Calculations on SrRbSb(100) surface (P4/nmm) (14.0 Å film) with GGA-PBEsol yield an EA of 2.5 eV.
With PET-OMAD-S (machine-learned potential), we obtain for the (110) surface of HfZrAuAg (P4mm) (12.2 Å film) a surface energy γ of 1.6 J m⁻².
Calculations on a Sn atom occupying a Nb lattice site (Sn_Nb) in A15 niobium-germanium (1 in 24) with HSE yield an electronic density of states near the Fermi level (within about 0.4 eV) of 0.642 states/eV per atom.
With DFT-LDA, we obtain for IrLi₂Na₂O₄(001) surface (C2/m) (6.0 Å film) a maximum local spin moment of 0.253 Bohr magnetons.
With r²SCAN, we obtain for H substituting for O in NiO (Fm-3m) (1 in 16) (remark: not the ground state) a lattice parameter along the a axis of 4.176 Å, a ⟨d⟩ from the doped site to its 6 NNs of 2.049 Å and an atomic volume change ΔΩ/Ω0 of -0.877 %.
With GGA-PBEsol, we obtain for CrRh2Pt3 (Cm) a theoretical band gap of 0.0 eV.
Calculations on a neutral Mg-on-Sc antisite (Mg_Sc) (14-fold site) in Au₂Sc₃Mg (P4/mmm) (54-atom cell, from the pure elements) with HSE (remark: doubtful: it includes the strain energy of another functional's geometry) yield an energy of formation of 0.3 eV.
With r²SCAN, we obtain for a neutral Zn vacancy in Hf3AuCu2Zn3 (P31m) (27-atom cell) an electronic density of states near the Fermi level (within about 0.4 eV) of 0.627 states/eV per atom.